[rev-vdW-DF2] solid Ho(C12H19N2)3 (C12H19N2 has SMILES CC(C)N=C(C#CC1CC1)[N-]C(C)C), molecular crystal in P-1 with Z = 2 in the primitive cell, ordered approximant of a disordered structure: mean Ho-N bond length = 2.361 Å, shortest intermolecular C-H contact = 2.67 Å, shortest intermolecular H-H contact = 2.14 Å, shortest intermolecular C-C contact = 3.44 Å